First-principles data

binary-encounter-Bethe (BEB) theory on Hartree-Fock orbitals with an ωB97M-V threshold run on gaseous TaCl4(NEtMe), name: tetrachloro(ethylmethylamido)tantalum (remark: not checked against measurements; Hartree-Fock's electronic state may differ from DFT's) finished: total electron-impact ionization cross section at 70 eV = 25.2 Å², total electron-impact ionization cross section at 100 eV = 24.5 Å², total electron-impact ionization cross section at 200 eV = 19.4 Å², total electron-impact ionization cross section at 500 eV = 11.3 Å², total electron-impact ionization cross section at 1000 eV = 6.86 Å²
binary-encounter-Bethe (BEB) theory on Hartree-Fock orbitals with an ωB97M-V threshold run on gaseous SiCl3(NiPr2), name: trichloro(diisopropylamino)silane (remark: not checked against measurements) finished: total electron-impact ionization cross section at 70 eV = 28.5 Å², total electron-impact ionization cross section at 100 eV = 27.8 Å², total electron-impact ionization cross section at 200 eV = 22.0 Å², total electron-impact ionization cross section at 500 eV = 12.8 Å², total electron-impact ionization cross section at 1000 eV = 7.73 Å²